Sr3MgPtO6 (space group R-3c), Li on Mg's site, in the growth that favours it most by r²SCAN with HSE06 band edges (remark: further charges may be stable) → formation energy with Fermi level at valence band top (charge 0) 0.20 eV
γ-TeO2 (space group P212121), Fe on Te's site, in the growth that favours it most by r²SCAN with HSE06 band edges → formation energy with Fermi level at valence band top (charge +2) 0.85 eV, formation energy with Fermi level at valence band top (charge +1) 1.09 eV, formation energy with Fermi level at valence band top (charge 0) 2.10 eV
Ba4Ti3O10 (space group Fmm2, no. 42), Fe incorporated on the Ti sublattice (FeTi), growth environment most conducive to this defect, lattice site 8c (0, 0.14, 0.49) by r²SCAN with HSE06 band edges → formation energy with Fermi level at valence band top (charge +4) -0.71 eV, formation energy with Fermi level at valence band top (charge +3) -1.07 eV, formation energy with Fermi level at valence band top (charge +1) -1.01 eV, formation energy with Fermi level at valence band top (charge 0) 0.45 eV
BeGeP2 (space group I-42d), interstitial Ge, in the growth that favours it most by r²SCAN with HSE06 band edges (remark: further charges may be stable) → formation energy with Fermi level at valence band top (charge +4) 2.91 eV, formation energy with Fermi level at valence band top (charge +3) 2.81 eV, formation energy with Fermi level at valence band top (charge +2) 3.24 eV
Ti3W(PO4)6 (space group R3, no. 146), Al incorporated on the Ti sublattice (AlTi), at (0, 0, 0) on Wyckoff site 3a, growth optimized to form this defect by r²SCAN with HSE06 band edges (remark: further charges may be stable) → formation energy with Fermi level at valence band top (charge 0) 1.53 eV
BiScO4 (space group Cmmm, no. 65), Cl incorporated on the O sublattice (ClO), Wyckoff 4g, x = 0.31, y = 0, z = 0, equilibrium with the decomposition phases by r²SCAN with HSE06 band edges (remark: further charges may be stable) → formation energy with Fermi level at valence band top (charge +1) 1.40 eV
polar orthorhombic ZrO2, B incorporated on the Zr sublattice (BZr), under the most favorable growth conditions for the defect by r²SCAN with HSE06 band edges → formation energy with Fermi level at valence band top (charge +3) 0.45 eV, formation energy with Fermi level at valence band top (charge +2) 0.97 eV
Ba2(BO3)Br (space group P-3m1), Br on O's site, in the growth that favours it most by r²SCAN with HSE06 band edges → formation energy with Fermi level at valence band top (charge +1) -0.76 eV
cotunnite HfO2 (space group Pnma, no. 62), vanadium incorporated on the Hf sublattice, under the most favorable growth conditions for the defect by r²SCAN with HSE06 band edges → formation energy with Fermi level at valence band top (charge +1) -0.14 eV, formation energy with Fermi level at valence band top (charge 0) 1.53 eV, formation energy with Fermi level at valence band top (charge -1) 3.87 eV, formation energy with Fermi level at valence band top (charge -2) 8.20 eV
LiNbO3-type ZnSnO3 (space group R3c, no. 161), Cl incorporated on the O sublattice (ClO), under the most favorable growth conditions for the defect by r²SCAN with HSE06 band edges (remark: further charges may be stable) → formation energy with Fermi level at valence band top (charge +1) -0.75 eV
CaGe4O9 (space group C2, no. 5), Al incorporated on the Ge sublattice (AlGe), growth environment most conducive to this defect, lattice site 4c (0.22, 0.29, 0.32) by r²SCAN with HSE06 band edges (remark: further charges may be stable) → formation energy with Fermi level at valence band top (charge 0) 2.44 eV, formation energy with Fermi level at valence band top (charge -1) 3.67 eV
BaAl(BO3)F2 (space group P-62c, no. 190), Eu incorporated on the Ba sublattice (EuBa), under the most favorable growth conditions for the defect by r²SCAN with HSE06 band edges → formation energy with Fermi level at valence band top (charge +1) -2.21 eV, formation energy with Fermi level at valence band top (charge 0) 0.49 eV
Ba4O3 (space group P-43m), Cl on O's site, in the growth that favours it most by r²SCAN+rVV10 with HSE06 band edges → formation energy with Fermi level at valence band top (charge +1) 0.54 eV, formation energy with Fermi level at valence band top (charge 0) 0.44 eV, formation energy with Fermi level at valence band top (charge -1) 0.74 eV, formation energy with Fermi level at valence band top (charge -2) 1.35 eV
Sn2O(SO4) (space group P-421c, no. 114), In incorporated on the Sn sublattice (InSn), Wyckoff site 8e at 0.02, 0.29, 0.76, growth conditions giving the lowest defect formation energy by r²SCAN with HSE06 band edges → formation energy with Fermi level at valence band top (charge +1) -0.25 eV
AgMgAsO4 (space group I-4, no. 82), Cr incorporated on the Mg sublattice (CrMg), host decomposition products as atomic reservoirs by r²SCAN with HSE06 band edges (remark: further charges may be stable) → formation energy with Fermi level at valence band top (charge +2) -0.85 eV, formation energy with Fermi level at valence band top (charge +1) -0.08 eV
NaBaP3O9 (space group P212121), Ba on Na's site, in the growth that favours it most by r²SCAN with HSE06 band edges → formation energy with Fermi level at valence band top (charge +1) -2.94 eV, formation energy with Fermi level at valence band top (charge 0) 2.76 eV, formation energy with Fermi level at valence band top (charge -1) 7.53 eV
CdZnTe2 (space group Cm, no. 8), Mn incorporated on the Zn sublattice (MnZn), at (0.49, 0, 0.49) on Wyckoff site 2a, growth optimized to form this defect by r²SCAN+rVV10 with HSE06 band edges → formation energy with Fermi level at valence band top (charge 0) 0.03 eV
C12H16CaK2N12O16 (space group C2/m), H vacancy, site 8j at 0.18 0.31 0.17, in equilibrium with the phases into which the crystal would decompose by r²SCAN+rVV10 with HSE06 band edges → formation energy with Fermi level at valence band top (charge +1) 1.54 eV, formation energy with Fermi level at valence band top (charge 0) 2.65 eV, formation energy with Fermi level at valence band top (charge -1) 4.58 eV
Al2SbAs (space group I-42d, no. 122), interstitial As (As_i), under the most favorable growth conditions for the defect by r²SCAN+rVV10 with HSE06 band edges → formation energy with Fermi level at valence band top (charge +3) 2.82 eV
KTP-type KGeO(PO4), vanadium incorporated on the Ge sublattice, at (0.13, 0.5, 0.56) on Wyckoff site 4a, growth optimized to form this defect by r²SCAN with HSE06 band edges (remark: further charges may be stable) → formation energy with Fermi level at valence band top (charge 0) -0.02 eV
ZnO (space group F-43m, no. 216), interstitial H (H_i), under the most favorable growth conditions for the defect by r²SCAN with HSE06 band edges → formation energy with Fermi level at valence band top (charge +1) -0.73 eV
Pb2ZrTiO6 (space group P4mm, no. 99), Nb incorporated on the Ti sublattice (NbTi), under the most favorable growth conditions for the defect by r²SCAN with HSE06 band edges (remark: further charges may be stable) → formation energy with Fermi level at valence band top (charge +1) -2.12 eV
La4SiO8 (space group Pnma, no. 62), Cr incorporated on the La sublattice (CrLa), growth environment most conducive to this defect, lattice site 4c (0.01, 0.25, 0.01) by r²SCAN with HSE06 band edges → formation energy with Fermi level at valence band top (charge +2) -1.41 eV, formation energy with Fermi level at valence band top (charge +1) 0.46 eV
C18H12Lu2O14 (space group P-1, no. 2), Cl incorporated on the O sublattice (ClO), 2i, frac. coords. 0.36 0.55 0.33, atomic μ fixed by the host's decomposition phases by r²SCAN+rVV10 with HSE06 band edges (remark: further charges may be stable) → formation energy with Fermi level at valence band top (charge +1) -0.64 eV